formula	symmetry	functional	result
Cs2GaF5	P4/mmm	PBEsol+D3(BJ)	E_form -2.85 eV/atom
HfNbCAl	P63mc	HSE06 hybrid DFT	calculated band gap Eg 0.00 eV